{"formula": "tetragonal ZnCd6MgS8", "sg": "P-42m, no. 111", "case": "at a pressure of 1 GPa", "xc": "TM", "calculated smallest valence-to-conduction band gap at the same k-point [eV]": 1.579}
{"formula": "monoclinic PbSn4Ge3Se2Te6", "sg": "Pm, no. 6", "xc": "DFT-PBEsol", "calculated smallest valence-to-conduction band gap at the same k-point [eV]": 0.221}
{"formula": "orthorhombic AuYOS", "sg": "Cmme, no. 67", "case": "using the LaAuOS cell parameters", "xc": "evGW0@PBEsol", "calculated smallest valence-to-conduction band gap at the same k-point [eV]": 1.083}
{"formula": "orthorhombic Ge2N2O", "sg": "Cmc2_1, no. 36", "case": "-1% strain applied along the [010] axis", "xc": "PBE0@PBE", "calculated smallest valence-to-conduction band gap at the same k-point [eV]": 5.190}
{"formula": "triclinic C7H10N2O2", "sg": "P-1, no. 2", "case": "at a pressure of 2 GPa", "xc": "HSE06+D3(BJ)", "calculated smallest valence-to-conduction band gap at the same k-point [eV]": 5.735}
{"formula": "orthorhombic SiH2ClI", "sg": "Pna2_1, no. 33", "xc": "DD-RSH-CAM", "calculated smallest valence-to-conduction band gap at the same k-point [eV]": 7.079}
{"formula": "Na2NbVS4", "sg": "P-6m2", "xc": "r2SCAN0", "calculated smallest valence-to-conduction band gap at the same k-point [eV]": 1.407}
{"formula": "rhombohedral TaAlPb2O6", "sg": "R-3, no. 148", "xc": "mBJ", "calculated smallest valence-to-conduction band gap at the same k-point [eV]": 4.359}
{"formula": "orthorhombic AgMg2F5", "sg": "Cmcm, no. 63", "case": "(001)-plane biaxial strain: +2%, cell clamped out of plane", "xc": "DFT (LDA)", "calculated smallest valence-to-conduction band gap at the same k-point [eV]": 1.881}
{"formula": "C5H7N11O6", "sg": "P-1", "xc": "HSE06+D3(BJ)", "calculated smallest valence-to-conduction band gap at the same k-point [eV]": 3.135}
{"formula": "trigonal Hg2CdMgSe4", "sg": "P3m1, no. 156", "case": "under biaxial strain of -3% in the (0001) plane", "xc": "DFT-HSE06", "calculated smallest valence-to-conduction band gap at the same k-point [eV]": 0.505}
{"formula": "chalcopyrite copper gallium telluride", "measured": "band gap 1.23 eV (chalcopyrite)", "xc": "evGW0@r2SCAN", "calculated smallest valence-to-conduction band gap at the same k-point [eV]": 1.231}
{"formula": "Ba2GeSe2S2", "sg": "P21/m", "case": "on the lattice of Ba2SiSe2S2", "xc": "r2SCAN50", "calculated smallest valence-to-conduction band gap at the same k-point [eV]": 5.314}
{"formula": "cubic VKN2", "sg": "Fd-3m, no. 227", "xc": "DFT-HSE06", "calculated smallest valence-to-conduction band gap at the same k-point [eV]": 1.336}
{"formula": "monoclinic Al6GaInAs8", "sg": "Cm, no. 8", "xc": "DFT-HSE06", "calculated smallest valence-to-conduction band gap at the same k-point [eV]": 1.925}
{"formula": "rhombohedral NiBaCl6", "sg": "R-3m, no. 166", "case": "at a pressure of 4 GPa", "xc": "DFT-r2SCAN", "remark": "doubtful: the gap is so narrow that the bands may be crossed or inverted", "calculated smallest valence-to-conduction band gap at the same k-point [eV]": 0.017}
{"formula": "Rb6H4ClF", "sg": "C2/m", "case": "on the lattice of K6H4ClF", "xc": "DFT-PBEsol", "calculated smallest valence-to-conduction band gap at the same k-point [eV]": 3.244}
{"formula": "rhombohedral Si3Ge5", "sg": "R3m, no. 160", "case": "under biaxial strain of +3% in the (0001) plane", "xc": "DFT-r2SCAN", "calculated smallest valence-to-conduction band gap at the same k-point [eV]": 0.233}
{"formula": "monoclinic C14H24Si2", "sg": "C2/m, no. 12", "case": "at a pressure of 2 GPa", "xc": "r2SCAN+rVV10", "calculated smallest valence-to-conduction band gap at the same k-point [eV]": 4.721}
{"formula": "rhombohedral S", "sg": "R-3", "case": "-2.25% biaxial strain in the (11-20) plane", "xc": "HSE06+D3", "calculated smallest valence-to-conduction band gap at the same k-point [eV]": 3.417, "median optical excitation energy [eV]": 8.472}
{"formula": "monoclinic C7H4I2O", "sg": "P2_1, no. 4", "xc": "HSE06+D3", "calculated smallest valence-to-conduction band gap at the same k-point [eV]": 3.195}
{"formula": "monoclinic TiZrHfSe6", "sg": "Cm, no. 8", "xc": "DFT-HSE06", "calculated smallest valence-to-conduction band gap at the same k-point [eV]": 0.854}
{"formula": "Sc2S2Se", "sg": "R3m", "xc": "GW (G0W0 from r2SCAN)", "calculated smallest valence-to-conduction band gap at the same k-point [eV]": 3.212}
{"formula": "C6H7N3OS", "sg": "P21/c", "xc": "DD-r2SCANH", "calculated smallest valence-to-conduction band gap at the same k-point [eV]": 4.802}
{"formula": "triclinic GaInLi2SSe3", "sg": "P1, no. 1", "xc": "DFT-PBEsol", "calculated smallest valence-to-conduction band gap at the same k-point [eV]": 1.949}
{"formula": "CsKS", "sg": "Pnma", "xc": "DD-PBE0", "calculated smallest valence-to-conduction band gap at the same k-point [eV]": 4.227}
{"formula": "trigonal Al3Ga2InN6", "sg": "P3m1, no. 156", "xc": "PBE0@PBE", "calculated smallest valence-to-conduction band gap at the same k-point [eV]": 3.014}
{"formula": "NaAu3HfTe4", "sg": "P-43m", "case": "+2.4% biaxial strain in the (001) plane", "xc": "TASK", "calculated smallest valence-to-conduction band gap at the same k-point [eV]": 1.343}
{"formula": "rhombohedral Al3Ga2InAs6", "sg": "R3, no. 146", "xc": "DFT-HSE06", "calculated smallest valence-to-conduction band gap at the same k-point [eV]": 1.646}
{"formula": "orthorhombic silver(I) selenide (Ag2Se)", "sg": "Cmcm, no. 63", "measured": "Ag2Se (P212121): band gap 0.07 eV (approximate)", "xc": "DFT-HSE06", "calculated smallest valence-to-conduction band gap at the same k-point [eV]": 1.381}
{"formula": "SrAg2GeS4", "sg": "Pmn21", "case": "+3% biaxial strain in the (100) plane", "xc": "DFT-HSE06", "calculated smallest valence-to-conduction band gap at the same k-point [eV]": 2.688, "elastic strain energy [meV/atom]": 3.050, "average in-plane stress (tensile positive) [GPa]": 0.719}
{"formula": "Ba2MgSeO6", "sg": "Fm-3m", "case": "+2.4% biaxial strain in the (001) plane, other dimensions held", "xc": "DFT-HSE06", "calculated smallest valence-to-conduction band gap at the same k-point [eV]": 2.284, "median optical excitation energy [eV]": 10.85}